Simulation summary

DD-r²SCAN predicts that Tc on the Zn site in wurtzite zinc oxide (energetically preferred configuration in each charge state) (remark: not checked against measurements) has a P_min (q = +3, E_F at VBM), lowest principal value of the elastic dipole tensor P_ij (P > 0 for expansion) of 11.1 eV, an intermediate principal value of the force dipole tensor (elastic dipole, positive for dilation of the crystal) in the +3 charge state, E_F at the valence band top of 18.7 eV and a largest eigenvalue of the defect force-dipole tensor at charge +3, with the Fermi level at the valence band edge (positive when the defect expands the lattice) of 18.7 eV.
HISS gives Y on the Zr site in zirconium silicate in #141 (net spin moment: 2 μB for charge +1, 1 μB for charge 0) (remark: such barriers missed their lab check, and real ones can be far lower) a hole capture barrier E_b (classical, CCD, initial charge state q = 0) of 0.12 eV.
r²SCAN on HSE06 geometries gives the Sn–As complex (Sn_Ga–As_Ga) in zinc-blende gallium arsenide in #216 (charge 0, spin 1/2, about Cs symmetry, nucleus: As with 4 Ga at 2.44 to 2.45 Å, 5.57 Å from the atom with the most spin, mean of 2 alike) a C_Q(⁷⁵As) of -13.2 MHz and a net spin within the atom's Voronoi cell of 0.014 electrons.
LC-ωPBE predicts that a near-interface Si dangling bond with Si-Ge, Si-O and Si-Si back bonds in the stack of SiO2 on Si0.5Ge0.5(001) biaxially strained to match Si (0.7 Å into the Si0.5Ge0.5 from interface 2, total charge 0, reaction: Si• + HF → Si-F + H) (remark: one path at one site in one model; an end point may not be fully relaxed; not checked against measurements) has an energy of the separated products relative to the separated reactants of 0.21 eV.